First-principles data

PBE predicts that a B2 TiRu(110) slab (10.9 Å film) has a N(E) within ~0.2 eV of EF of 0.698 states/eV per atom.
LDA (VWN) gives a Cu3Sn(0001) slab in P63/mmc (8.6 Å film) a N(E) within ~0.2 eV of EF of 0.281 states/eV per atom.
PBE gives a hcp Pb(0001) slab in P63/mmc (8.8 Å film) a N(E) within ~0.2 eV of EF of 0.953 states/eV per atom.
PBEsol gives ordered Zr0.5Ti0.5C in Pmmn a N(E) within ~0.2 eV of EF of 0.144 states/eV per atom.
PBE gives HfAl in P-6m2 a N(E) within ~0.2 eV of EF of 1.121 states/eV per atom and an average Fermi velocity of 3.637 10⁵ m/s.
LDA predicts that a (111) film of Ta (about 10 Å thick) has a N(E) within ~0.2 eV of EF of 1.261 states/eV per atom.
r2SCAN predicts that a NaTl-type LiZn(111) slab in Fd-3m (3.5 Å film) (remark: doubtful) has a N(E) within ~0.2 eV of EF of 0.539 states/eV per atom.
PBE predicts that a Mg2MnB6(001) slab in C2/m (6.2 Å film) has a N(E) within ~0.2 eV of EF of 0.373 states/eV per atom and a spin polarization ratio near the Fermi energy of 37.80 %.
PBEsol predicts that a HfZrCN(11-20) slab in R3m (8.1 Å film) has a N(E) within ~0.2 eV of EF of 0.260 states/eV per atom.
optB88-vdW predicts that the (001) surface of MoGeSi in Cmcm (4.6 Å film) has a N(E) within ~0.2 eV of EF of 0.765 states/eV per atom.
SCAN gives an ordered W0.5Mo0.5Ge0.5Si1.5(010) slab in Amm2 (6.8 Å film) a N(E) within ~0.2 eV of EF of 0.634 states/eV per atom.
PBEsol predicts that a B2 PdIn(110) slab (13.8 Å film) has a N(E) within ~0.2 eV of EF of 0.418 states/eV per atom.